Calculated properties

## rhombohedral perovskite LaAlO3, calcium-on-lanthanum substitution next to a calcium-on-lanthanum substitution
HSE06 results
remark: shallow levels aren't counted
lowest stable charge: -2 e